Calculated properties

DFT (r2SCAN) run on Nd3Lu4Mg13 (space group P4/mmm) finished: formation energy per atom = -0.10 eV atom⁻¹
DFT (r2SCAN) run on Cd2Sb2O7 (space group Fd-3m) finished: formation energy per atom = -1.55 eV atom⁻¹
DFT (r2SCAN) run on LiVO3·H2O (space group P21) finished: calculated energy band gap = 3.38 eV
DFT (r2SCAN) run on Ra2WO5 (space group Pnma) finished: mean atomic volume = 16.3 Å^3/atom
r2SCAN+rVV10 run on Rb2PoI6 (space group Fm-3m) finished: mean atomic volume = 44.5 Å^3/atom
DFT-PBE run on ThRu2 (space group Fd-3m), (100) surface plane finished: surface energy σ = 1.68 J/m^2
PBE run on TiN metal gate on 1.8 nm of HfO2 over 0.7 nm of SiO2 with 2 scandium atom(s) in the capping plane and with 3 oxygen-plane and 4 contact-plane sites vacant finished: Vth = 0.606 V, log₁₀ of the gate current density Jg = -5.65 A/cm², EWF = 4.81 eV, separation work = 7.35 J/m^2
DFT (r2SCAN) run on Mn4Al5Sn (space group P4/nmm) finished: density ρ = 4.97 g/cm3, signed distance to the hull of all other phases (positive above) = 61 meV atom⁻¹, cohesion energy = 3.63 eV atom⁻¹, DOS at the Fermi level = 0.41 per eV per atom